First-principles data

Formula, System, Theory, Remark, Result
clean ruthenium (0001) surface, "reaction Ru(dmbd)(CO)3 → C9H9O3Ru* + H* (by C-H scission; Ru(dmbd)(CO)3 = tricarbonyl(2,3-dimethylbutadiene)ruthenium) at a full inhibitor layer of butanal (bound by butanal → C4H7O* + ½ H2; 3.8 per nm²), surface cell area 1.57 nm²", optB88-vdW//r2SCAN+rVV10, "not checked against measurements; a product has no bond to the surface, and might desorb; the inhibitors move aside, over an unknown barrier", ΔE_rxn (separated reactants → adsorbed products) 0.39 eV
polar orthorhombic ZrO2 (space group 29) with cation-site Bi at 6.25% and compensating O vacancies on 1.56% of the O sublattice, "unstressed, one Zr30Bi2O63 SQS, uniform polarization inversion, polar → tetragonal → reversed polar", DFT-LDA, the same calculation in r2SCAN+rVV10 missed its lab check; real films switch at far lower fields, "E_c,int from the path's maximum slope, forward direction 9.5 MV/cm; intrinsic coercive field from max. dE/dP along the path, backward switching 5.9 MV/cm"